Calculated properties

SrRh2Ga3 [Cmcm, orthorhombic] by r²SCAN -> unscreened Drude plasma energy 3.64 eV, lowest of the three principal unscreened plasma energies 3.25 eV, lowest bulk plasmon energy 13.80 eV, Q_LSP (−ε′/ε″) at 633 nm 0.52, solar energy absorption of an opaque layer 41 %, visible transmittance T_vis at a film thickness of 10 nm 37 %
Nb2VB2 [P4/mbm] by r²SCAN -> unscreened Drude plasma energy 4.22 eV, lowest of the three principal unscreened plasma energies 3.92 eV, lowest bulk plasmon energy 22.32 eV, solar energy absorption of an opaque layer 43 %, visible transmittance T_vis at a film thickness of 10 nm 20 %, energy width ΔE of the hyperbolic window 0.00 eV
PdAu6Zn8 [R-3, rhombohedral] by r²SCAN -> unscreened Drude plasma energy 5.70 eV, lowest of the three principal unscreened plasma energies 5.40 eV, lowest bulk plasmon energy 10.36 eV, Q_LSP (−ε′/ε″) at 633 nm 1.4, solar energy absorption of an opaque layer 22 %, visible transmittance T_vis at a film thickness of 10 nm 31 %
Mg3Au2Zn [P4/mmm, tetragonal] by r²SCAN -> unscreened Drude plasma energy 7.89 eV, lowest of the three principal unscreened plasma energies 7.24 eV, lowest bulk plasmon energy 8.58 eV, Q_LSP (−ε′/ε″) at 633 nm 2.8, solar energy absorption of an opaque layer 13 %, visible transmittance T_vis at a film thickness of 10 nm 23 %
MnFe2 [Cmcm] by r²SCAN -> unscreened Drude plasma energy 5.96 eV, lowest of the three principal unscreened plasma energies 5.58 eV, lowest bulk plasmon energy 15.11 eV, Q_LSP (−ε′/ε″) at 633 nm 0.07, solar energy absorption of an opaque layer 39 %, visible transmittance T_vis at a film thickness of 10 nm 26 %
LaMgAgSn2 [I-4m2] by r²SCAN -> unscreened Drude plasma energy 3.59 eV, lowest of the three principal unscreened plasma energies 3.08 eV, lowest bulk plasmon energy 12.31 eV, solar energy absorption of an opaque layer 47 %, visible transmittance T_vis at a film thickness of 10 nm 24 %, energy width ΔE of the hyperbolic window 0.00 eV
Ba2RhPd3As4 [P-4m2, tetragonal] by r²SCAN -> unscreened Drude plasma energy 4.16 eV, lowest of the three principal unscreened plasma energies 1.18 eV, lowest bulk plasmon energy 12.77 eV, Q_LSP (−ε′/ε″) at 633 nm 0.38, solar energy absorption of an opaque layer 45 %, visible transmittance T_vis at a film thickness of 10 nm 48 %
Sr5Ga5Si [P-6m2] by r²SCAN -> unscreened Drude plasma energy 2.49 eV, lowest of the three principal unscreened plasma energies 2.02 eV, lowest bulk plasmon energy 11.64 eV, solar energy absorption of an opaque layer 47 %, visible transmittance T_vis at a film thickness of 10 nm 22 %, energy width ΔE of the hyperbolic window 0.00 eV
BaSrIn2 [P4/mmm, tetragonal] by r²SCAN -> unscreened Drude plasma energy 4.53 eV, lowest of the three principal unscreened plasma energies 3.21 eV, lowest bulk plasmon energy 9.57 eV, Q_LSP (−ε′/ε″) at 633 nm 0.33, solar energy absorption of an opaque layer 38 %, visible transmittance T_vis at a film thickness of 10 nm 32 %
Zr2Ni6Si [C2/m, monoclinic] by r²SCAN -> unscreened Drude plasma energy 3.27 eV, lowest of the three principal unscreened plasma energies 2.92 eV, lowest bulk plasmon energy 16.29 eV, Q_LSP (−ε′/ε″) at 633 nm 0.26, solar energy absorption of an opaque layer 38 %, visible transmittance T_vis at a film thickness of 10 nm 26 %
Zr5NiSb3 [P63/mcm, hexagonal] by r²SCAN -> unscreened Drude plasma energy 3.13 eV, lowest of the three principal unscreened plasma energies 2.21 eV, lowest bulk plasmon energy 17.63 eV, solar energy absorption of an opaque layer 47 %, visible transmittance T_vis at a film thickness of 10 nm 27 %, energy width ΔE of the hyperbolic window 0.00 eV
Ir5Ga [Cmmm, orthorhombic] by r²SCAN -> unscreened Drude plasma energy 4.36 eV, lowest of the three principal unscreened plasma energies 3.45 eV, Q_LSP (−ε′/ε″) at 633 nm 0.22, solar energy absorption of an opaque layer 31 %, visible transmittance T_vis at a film thickness of 10 nm 10 %, energy width ΔE of the hyperbolic window 0.00 eV
Zr5AgBi3 [P63/mcm] by r²SCAN -> unscreened Drude plasma energy 2.68 eV, lowest of the three principal unscreened plasma energies 2.05 eV, lowest bulk plasmon energy 16.26 eV, solar energy absorption of an opaque layer 47 %, visible transmittance T_vis at a film thickness of 10 nm 27 %, energy width ΔE of the hyperbolic window 0.00 eV
Y6SiSe2S3 [C2/m, monoclinic] by r²SCAN -> unscreened Drude plasma energy 4.25 eV, lowest of the three principal unscreened plasma energies 3.98 eV, lowest bulk plasmon energy 1.91 eV, width of the transparent region above the plasmon frequency 0.00 eV, solar energy absorption of an opaque layer 46 %, visible transmittance T_vis at a film thickness of 10 nm 66 %
La3Co2Ga3 [C2/m, monoclinic] by r²SCAN -> unscreened Drude plasma energy 2.67 eV, lowest of the three principal unscreened plasma energies 2.32 eV, lowest bulk plasmon energy 12.97 eV, Q_LSP (−ε′/ε″) at 633 nm 0.02, solar energy absorption of an opaque layer 43 %, visible transmittance T_vis at a film thickness of 10 nm 22 %
Ca4In3Ge [P4/mmm, tetragonal] by r²SCAN -> unscreened Drude plasma energy 5.67 eV, lowest of the three principal unscreened plasma energies 5.57 eV, lowest bulk plasmon energy 11.74 eV, Q_LSP (−ε′/ε″) at 633 nm 1.0, solar energy absorption of an opaque layer 31 %, visible transmittance T_vis at a film thickness of 10 nm 42 %